Computed values

Zr2Co2BiSb (P-4m2), 1 + 1 superlattice by PBEsol+U (remark: doubtful) => effective mass of electrons 1.32 m₀
B4As3P (Cm) by RPA@r²SCAN => formation energy per atom -0.2 eV/atom
3R-molybdenum diselenide, -2.4% uniaxial strain along [0001] by GFN1-xTB (tight binding) (remark: doubtful: it relaxed to a cell whose proportions differ from the given one's by over 8%) => E_strain 2.647 meV atom⁻¹, σ (uniaxial, tension positive) -1.872 GPa
Nb3CuAu2Zn6 (Cmmm), -3.6% uniaxial strain along [010], other dimensions held by r2SCAN meta-GGA (remark: doubtful) => E_strain 12.13 meV atom⁻¹
Cu2CdSnSTe3 (Cm), at 1.5 GPa by HISS+SOC => V/N 27 Å3/atom
LiZnSeCl (R3m) by DFT (PBEsol) => modulus of rigidity (Hill average) 15.18 GPa, Young's modulus E in the Hill approximation 40.26 GPa, C11 78.12 GPa, C12 34.62 GPa, C13 20.87 GPa
Zn2SSe (P-4m2), +2.4% biaxial strain in the (001) plane by DFT (PBEsol) (remark: doubtful: two programs disagree under PBEsol) => min. optical phonon freq. at Γ (imag. as negative) 63.23 1/cm
In2GaAlSb3As (P1) by r²SCAN-L => V/N 30 Å3/atom
ordered Mg0.5Hg0.5S (R3m) by N12 => min. optical phonon freq. at Γ (imag. as negative) 53.89 1/cm
CsRbPdH4 (Pmmm) by HSE06 hybrid DFT => formation energy per atom -0.3 eV/atom
SnCd4Se5 (I-4), +3% biaxial strain in the (001) plane by r2SCAN meta-GGA => lattice parameter a 10.16 Å, cell parameter along the c axis 5.979 Å, density ρ 5.186 g/cm³, nearest-neighbor distance averaged over all atoms 2.694 Å, d_min(Se–first shell) 2.669 Å, largest Se–ligand distance in the first coordination shell 2.904 Å
Mo4Cu3Pt (Fmm2), on the lattice of Mo4Ir3Pt by HSE06 hybrid DFT => computed E_gap 0.0 eV